Computed values

| compound | system | theory | remark | result |
|---|---|---|---|---|
| product complex (PC) for the ligand exchange MoO₂Cl₂(g) + Ga(CH₃)₃(g) → MoO₂(CH₃)Cl(g) + Ga(CH₃)₂Cl(g) | singlet | ωB97X-D3(BJ) | - | scissile Mo–Cl bond distance 2.71 Å; Mayer bond order of the Mo–Cl bond broken in the reaction 0.50; scissile Ga–C bond distance 4.13 Å; Mayer bond order of the Ga–C bond broken in the reaction 0.00; r(Mo–C) for the bond made in the reaction 2.10 Å; Mo-C Mayer bond order (bond formed by the reaction) 1.11 |
| an intermediate of the gas-phase ligand exchange MoH(O)2Cl + BH3 → MoH2(O)2 + BH2Cl | singlet, whose only reacting bonds are the old Mo-Cl and the new Mo-H, off the path | ωB97X-D3(BJ) | - | scissile Mo–Cl bond distance 2.28 Å; Mayer bond order of the Mo–Cl bond broken in the reaction 1.01; scissile B–H bond distance 3.13 Å; Mayer bond order of the B–H bond broken in the reaction 0.00; r(Mo–H) for the bond made in the reaction 1.66 Å; Mo-H Mayer bond order (bond formed by the reaction) 0.90 |
| gas-phase conversion of MoOCl₄ to MoO(PH₂)Cl₃ via protonolysis by PH₃ with release of HCl | - | ωB97X-D3(BJ) | - | Mo–Cl bond distance (reacting bond, first reactant) 2.27 Å; Mo-Cl Mayer BO (reacting bond, reactant 1) 1.09; Hirshfeld atomic charge on molybdenum in reactant 1 0.82 e; second reactant's reacting H–P bond length 1.42 Å; Mayer bond order in reactant 2 of the H–P bond involved in the reaction 0.98 |
| gas-phase formation of MoClI₃ and BCl₂I from MoI₄ and BCl₃ via ligand exchange | - | ωB97X-D3(BJ) | - | length of the new molybdenum–chlorine bond in the first reaction product 2.22 Å; MBO(Mo–Cl) for the new bond in the first product 1.13; Hirshfeld atomic charge of molybdenum in product 1 0.41 e; d(B–I) of the new bond in the second product 2.11 Å; Mayer bond order between the newly bonded B and I atoms in the second product 1.32; B Hirshfeld charge (product 2) 0.11 e |
| bimolecular gas-phase insertion step SiHCl + MoO₂Cl₂ → MoO₂(SiHCl₂)Cl | - | ωB97X-D3(BJ) | a species has a lower, rearranged form | internuclear distance R(Mo-Cl) of the ruptured bond in the reaction product 3.66 Å; Mo–Cl Mayer bond order in the product (broken bond) 0.05; r_Mo–Si (new bond, product geometry) 2.54 Å; MBO of the newly formed Mo–Si bond in the product 0.89; r_Si–Cl (new bond, product geometry) 2.04 Å; MBO of the newly formed Si–Cl bond in the product 1.18 |
| gas-phase reaction between MoCl₄ and SiCl₃ yielding MoCl₃ and SiCl₄ by abstraction | - | ωB97X-D3(BJ) | - | Mo–Cl bond distance (reacting bond, first reactant) 2.22 Å; Mo-Cl Mayer BO (reacting bond, reactant 1) 1.12; Hirshfeld atomic charge on molybdenum in reactant 1 0.61 e |